With r2SCAN, of the electrons alone, at long wavelengths, we obtain for wakefieldite (yttrium vanadate) an index of refraction of 1.991 and a birefringence of 0.189. Experiment gives YVO4 (I41/amd) a refractive index of 1.98 (zircon type, at 589 nm, synthetic) and a size of the birefringence of 0.2268 (single crystal, at 589 nm, positive uniaxial).

With HSE06, on the structure from r2SCAN+U, of the electrons alone, at long wavelengths, we obtain for orthorhombic MnGaGeO5 in Pnnm, #58 an index of refraction of 1.846 and a birefringence of 0.127.

Calculations on scheelite-type barium tungsten oxide in I41/a, #88 with r2SCAN, of the electrons alone, at long wavelengths yield an index of refraction of 1.808 and a birefringence of 0.000. When BaWO4 (I41/a) is measured, the refractive index is 1.84 (tetragonal, at 1064 nm).

Calculations on NaErF4 in I41/amd with r2SCAN, of the electrons alone, at long wavelengths yield an index of refraction of 1.476 and a birefringence of 0.022. As measured, NaErF4 (hexagonal, P-6) has a refractive index of 1.482 (in the basal plane).